Computed values

compound, symmetry, method, optical absorption threshold at 10 per micron [eV], reflectivity at 589 nm [%], real part of the complex refractive index at 589 nm, imaginary part of the refractive index at 589 nm, real part of the complex refractive index at 193 nm, imaginary part of the refractive index at 193 nm, measured
rhombohedral perovskite LaAlO3, -, SCAN, 5.462, 12.71, 2.108, 0.000, 2.583, 1.009, "refractive index 2 (single crystal, at 611 nm)"
SrTiO3, "Imma, No. 74", B3PW91, 4.250, 15.06, 2.268, 0.000, 1.957, 1.593, "SrTiO3 (cubic, Pm-3m): refractive index 2.38 (at 656.3 nm)"